Calculated properties

## Mn substituting for Ni at the Σ9 (221)[11̄0] symmetric tilt grain boundary in CsCl-type NiAl, substituting for Ni 2.7 Å from the boundary plane, one solute atom per 0.74 nm²
r2SCAN results
remark: not checked against measurements
E_seg relative to a substitutional site in bulk NiAl (negative if bound): -0.17 eV

## Si_Al at the CSL interface between NiAl(110) and wurtzite AlN(0001̄) with N termination of the AlN, substituting for Al 3.0 Å from the interface plane, one solute atom per 0.93 nm², matched at 8:11 surface cells, rotated by 12.4°, AlN strained by 3.7% and -2.7%
r2SCAN results
remark: not checked against measurements; an idealized interface, with no sites tried inside the AlN
E_seg relative to a substitutional site in bulk NiAl (negative if bound): -0.37 eV